Calculated properties

According to r²SCAN+U, Cu₅Mn₂(PO₄)₄(OH)₂ (P1̄, #2) has a valence-band separation E_v1 − E_v2 within the VBM spin channel of 0.04 eV.

At the r²SCAN+U level, Cs3K2VF9 (C2/m) shows a valence-band separation E_v1 − E_v2 within the VBM spin channel of 0.59 eV and a magnitude of the VBM offset between spin channels of 0.63 eV.